Crystal & Space group & Case & Method & Surface formation energy [J/m²] \\
\hline
lithium azide (LiN3) & C2/m & (010) surface, 6.6 Å film & DFT (PBEsol) & 0.19 \\